| Formula | Space group | System | Method | Average N–C bond length over 2 bonds to the defect N [angstrom] |
|---|---|---|---|---|
| C | Fd-3m | N on C's site next to Sn on C's site, charge 0, Cs symmetry | PBEsol at r2SCAN's lattice | 1.408 |